Computed values

bare Pt(111) slab, reaction C2H5O* → C2H4O + H* at a full inhibitor layer of ethanol (bound by EtOH → C2H5O* + ½ H2; 4.2 per nm²), slab cell with a surface area of 1.67 nm² | r²SCAN+rVV10 (remark: other bonds change too) | Bader charge of the reacting Pt atom at the transition state -0.07 e | Bader charge of the reacting H atom at the transition state 0.11 e